First-principles data

At the a calculation of masses (PBEsol's bands fitted to HSE06's, without spin-orbit coupling) level, ScInF6 (space group #148) (carriers: electrons) shows a HSE06 minimum direct CB1–CB2 splitting near the CBM of 1.35 eV.